- Y3Pd4 (R-3), r2SCAN structure: r²SCAN + SOC (ρ₀λ)_a, constant mean free path 27.6 ×10⁻¹⁶ Ω m², ρλ along the c axis at constant λ 23.1 ×10⁻¹⁶ Ω m², ρλ product (constant mean free path, from the direction-averaged conductivity) 25.9 ×10⁻¹⁶ Ω m²
- TaTe4 (P4/mcc), r2SCAN structure: r²SCAN + SOC (remark: without dispersion, so weakly bound layers or chains may lie too far apart) (ρ₀λ)_a, constant mean free path 71.1 ×10⁻¹⁶ Ω m², ρλ along the c axis at constant λ 23.7 ×10⁻¹⁶ Ω m², ρλ product (constant mean free path, from the direction-averaged conductivity) 42.7 ×10⁻¹⁶ Ω m²
- tetragonal LaCu2Si2 (I4/mmm), after r2SCAN structural relaxation: r²SCAN + SOC (ρ₀λ)_a, constant mean free path 16.4 ×10⁻¹⁶ Ω m², ρλ along the c axis at constant λ 13.5 ×10⁻¹⁶ Ω m², ρλ product (constant mean free path, from the direction-averaged conductivity) 15.3 ×10⁻¹⁶ Ω m²
- orthorhombic YRuB2 (Pnma), r2SCAN cell and atomic positions, with c > a > b: r²SCAN (ρ₀λ)_a, constant mean free path 21.0 ×10⁻¹⁶ Ω m², product of bulk resistivity and electron mean free path for current along b, with constant mean free path 19.3 ×10⁻¹⁶ Ω m², ρλ along the c axis at constant λ 23.9 ×10⁻¹⁶ Ω m², ρλ product (constant mean free path, from the direction-averaged conductivity) 21.3 ×10⁻¹⁶ Ω m²
- Zr6CoAs2 (P-62m), r2SCAN structure: r²SCAN (ρ₀λ)_a, constant mean free path 33.8 ×10⁻¹⁶ Ω m², ρλ along the c axis at constant λ 7.42 ×10⁻¹⁶ Ω m², ρλ product (constant mean free path, from the direction-averaged conductivity) 15.5 ×10⁻¹⁶ Ω m²
- cubic CsHgBr3 (Pm-3m), after r2SCAN structural relaxation: r²SCAN + SOC (remark: without dispersion, so weakly bound layers or chains may lie too far apart) resistivity–mean free path product, constant-λ approximation 131 ×10⁻¹⁶ Ω m²
- cubic PdAsSe (P213), after r2SCAN structural relaxation: GGA-PBEsol resistivity–mean free path product, constant-λ approximation 16.8 ×10⁻¹⁶ Ω m²
- orthorhombic Ti3B4 (Immm): LAK (remark: not checked against measurements) (ρ₀λ)_a, constant mean free path 8.68 ×10⁻¹⁶ Ω m², product of bulk resistivity and electron mean free path for current along b, with constant mean free path 19.6 ×10⁻¹⁶ Ω m², ρλ along the c axis at constant λ 22.2 ×10⁻¹⁶ Ω m², (ρ₀λ)_avg, average over transport directions, constant mean free path 14.2 ×10⁻¹⁶ Ω m²
- tetragonal Ni2B (I4/mcm), after r2SCAN structural relaxation: GGA-PBEsol (ρ₀λ)_a, constant mean free path 9.21 ×10⁻¹⁶ Ω m², ρλ along the c axis at constant λ 5.85 ×10⁻¹⁶ Ω m², ρλ product (constant mean free path, from the direction-averaged conductivity) 7.73 ×10⁻¹⁶ Ω m²
- hexagonal Zr4Al3 (P6/mmm): RPBE (remark: not checked against measurements) (ρ₀λ)_a, constant mean free path 21.9 ×10⁻¹⁶ Ω m², ρλ along the c axis at constant λ 12.0 ×10⁻¹⁶ Ω m², (ρ₀λ)_avg, average over transport directions, constant mean free path 17.2 ×10⁻¹⁶ Ω m²
- Heusler Ni2TiSn, after r2SCAN structural relaxation: LAK (remark: the lattice has imaginary phonons at 295 K in one or more functionals) resistivity–mean free path product, constant-λ approximation 13.3 ×10⁻¹⁶ Ω m²
- orthorhombic Ni2GeP (Pbcm), DFT structure at the r2SCAN level, a axis longest and c shortest: HSE (ρ₀λ)_a, constant mean free path 13.2 ×10⁻¹⁶ Ω m², product of bulk resistivity and electron mean free path for current along b, with constant mean free path 9.58 ×10⁻¹⁶ Ω m², ρλ along the c axis at constant λ 9.83 ×10⁻¹⁶ Ω m², ρλ product (constant mean free path, from the direction-averaged conductivity) 10.7 ×10⁻¹⁶ Ω m²